compound, symmetry, system, theory, remark, result
ScNiAl2, -, "(001) film, about 13 Å thick", GGA-PBEsol, "doubtful: the average over energy may be far from the value at the Fermi level itself, and can even change the other way", density of states within about 0.2 eV of the Fermi level 0.572 states/eV per atom
ZrTi4Ir, "C2/m, no. 12", "(0 1 0) face, 6.7-Å-thick slab", r2SCAN meta-GGA, -, density of states within about 0.2 eV of the Fermi level 1.466 states/eV per atom
TiMnRuAl, "F-43m, no. 216", "(1 1 0) face, 6.3-Å-thick slab", GGA-PBEsol, -, density of states within about 0.2 eV of the Fermi level 0.912 states/eV per atom; spin polarisation near the Fermi level -23.09 %; largest spin moment on one atom 3.218 μB
MgZr3Pt2PdAl2, Amm2, "(010) surface, 12.4 Å film", HSE06 hybrid DFT, -, density of states within about 0.2 eV of the Fermi level 0.524 states/eV per atom
FeRh4Si2, "R-3m, no. 166", "(0001) face, 19.9-Å-thick slab", r2SCAN meta-GGA, -, density of states within about 0.2 eV of the Fermi level 0.400 states/eV per atom; spin polarisation near the Fermi level -23.66 %; largest spin moment on one atom 3.321 μB
AuAg2In, "I-4m2, no. 119", "(1 0 0) face, 4.2-Å-thick slab", MS1, doubtful, density of states within about 0.2 eV of the Fermi level 0.295 states/eV per atom
Mg3PtAl3Ge2, "P-62m, no. 189", "(10-10) face, 17.5-Å-thick slab", DFT-LDA, -, density of states within about 0.2 eV of the Fermi level 0.254 states/eV per atom
VMo, -, "slab cut parallel to the (001) plane, film thickness ~12 Å, {100}-oriented with respect to the parent cubic axes", PBEsol+SOC, -, density of states within about 0.2 eV of the Fermi level 1.271 states/eV per atom
IrPd2Sn4, "R-3m, no. 166", "(11-20) face, 10.5-Å-thick slab", rev-vdW-DF2, -, density of states within about 0.2 eV of the Fermi level 0.459 states/eV per atom
WRh3, "Pmmn, no. 59", "(1 0 0) face, 6.5-Å-thick slab", HISS, -, density of states within about 0.2 eV of the Fermi level 0.670 states/eV per atom
CaNiIn4, "Cmcm, no. 63", "(1 1 0) face, 4.2-Å-thick slab", HISS, doubtful, density of states within about 0.2 eV of the Fermi level 0.533 states/eV per atom
La2Rh2Pd, "P4/mbm, no. 127", -, GGA-PBEsol, -, density of states within about 0.2 eV of the Fermi level 0.466 states/eV per atom
V5Mo7, "C2/m, no. 12", "(1 0 0) face, 12.9-Å-thick slab", HSE12s, doubtful, density of states within about 0.2 eV of the Fermi level 0.656 states/eV per atom
ordered Hf2CSi0.5Ge0.5, "P-6m2, no. 187", "(11-20) face, 8.1-Å-thick slab", r2SCAN meta-GGA, -, density of states within about 0.2 eV of the Fermi level 0.460 states/eV per atom
RuB, -, "slab cut parallel to the (10-10) plane, ~12 Å thick", HSEsol, -, density of states within about 0.2 eV of the Fermi level 0.281 states/eV per atom
Mo2GaB, P63/mmc, "(11-20) surface, 7.7 Å film", DFT-LDA, -, density of states within about 0.2 eV of the Fermi level 0.677 states/eV per atom